Simulation summary

## Ta2Ba4O9 (C2/c)
r2SCAN with spin–orbit coupling results
valence spin splitting: 0.00 meV
valence spin splitting coefficient α: 0.00 eV Å
conduction spin splitting: 0.00 meV
conduction spin splitting coefficient α: 0.00 eV Å

## C6H18MnN4Se3Sn (P-1)
r2SCAN+rVV10 results
electron effective mass: 1.70 electron masses

## PuBiK2S4 (P2/m)
r2SCAN+rVV10 results
magnetic moment: 0.0 μB per atom

## Zr3Fe7ZnAl (R3m)
r²SCAN results
volume: 14 Å³ per atom